DFT results

We ran r2SCAN+rVV10//rev-vdW-DF2 on Ti(N(CH3)2)Cl2 adsorbed on Al-terminated γ-TiAl(110) (remark: the same calculation in rev-vdW-DF2 missed its lab check; the slab's lower magnetic state isn't used) and found that its formation energy (against Ti(s), CH4(g), NH3(g), HCl(g) and H2(g)) is -3.26 eV.

We ran r2SCAN on C on O's site next to N on O's site in HfZrO4 (Pc) (polar orthorhombic phase, Hf and Zr in alternate (001) planes, charge +3, on the O site with 2 Hf at 2.04 to 2.13 Å and 1 Zr at 2.17 Å and the O site with 2 Hf at 2.13 to 2.25 Å and 2 Zr at 2.13 to 2.26 Å, atom: C with 1 N at 1.31 Å, 1 O at 1.38 Å, 2 Hf at 2.32 to 2.57 Å and 1 Zr at 2.50 Å, part of the defect) and found that its Bader charge of C (ground state) is 0.80 e.

When a pair of neutral Zn and Bi atoms in vacuum (lowest electronic state found, head-on collision, by centre-of-mass energy) is calculated with scalar-relativistic CCSD(T) (remark: not checked against measurements; lacks spin-orbit coupling, which matters here), the distance of closest approach (at 1 eV) is 2.212 Å, the distance of closest approach (at 3 eV) is 1.966 Å, the distance of closest approach (at 10 eV) is 1.693 Å, the distance of closest approach (at 30 eV) is 1.435 Å and the distance of closest approach (at 100 eV) is 1.161 Å.

We ran r2SCAN-D4//ωB97X-D3(BJ) on the gas-phase reaction CH3CH2OH + SiCl(OSiH3)3 → HCl + Si(OSiH3)3(OCH2CH3) (second reactant: a molecular model of a chloride; surface modeled: silica) (remark: not checked against measurements) and found that its reaction enthalpy at 298 K is -19.7 kJ/mol.

We ran RPBE on r2SCAN+rVV10 geometries on Li adatom on a free-standing 1H-MoS2 monolayer with two neighbouring V_S2 column vacancies, top and bottom S missing in each (remark: not checked against measurements) and found that its barrier to pass through the sheet from where it lands is 2.48 eV.

We ran r2SCAN+rVV10 on Si2H6 on an otherwise clean Co(0001) surface (coverage 1.19 per nm², intact) (remark: partly dissociated, with a bond stretched by over 18%; at best metastable, as a reacted form is lower in r2SCAN+rVV10) and found that its deformation energy of the surface is 0.22 eV, its deformation energy of the adsorbate is 3.48 eV, its interaction energy of the deformed adsorbate and surface is -7.31 eV and its nonlocal dispersion term of the adsorption energy is -0.52 eV.

We ran rev-vdW-DF2 on breakdown of IrH(CO)2 already adsorbed on iridium (111) into IrH(CO)* and CO* (remark: this method puts whole depositions too far uphill) and found that its reaction energy (each species adsorbed separately) is -0.14 eV.

When CO on the (001) face of fluorinated monoclinic HfO2 with 7.6 bridging F/nm² (coverage 0.95 per nm², intact) is calculated with ωB97M-V//r2SCAN+rVV10 (remark: not checked against measurements; one of several forms of this termination; the surface is metastable, as it has a lower form), the adsorption energy (negative if bound) is -0.57 eV.